First-principles data

Crystal & Symmetry & Case & Theory & Result \\
\hline
BaHOBr & Pnma & - & HSEsol+SOC & calculated band gap 5.45 eV \\
Ta2FeBa3O9 & P-3m1 & neutral antisite Fe on the Ta sublattice, 30-atom cell & r2SCAN & density of states within about 0.4 eV of the Fermi level 0.033 states/eV per atom; spin polarisation near the Fermi level -0.77 %; net spin moment of the cell 15 μB; largest spin moment on one atom 4.058 μB \\
NiBiO4 & I41md & (110) surface, 9.5 Å film & HSE06 & calculated band gap 1.35 eV \\
Zr2TaSi2 & P4/mbm & - & PET-OMat-S (machine-learned potential) & bulk modulus 153 GPa \\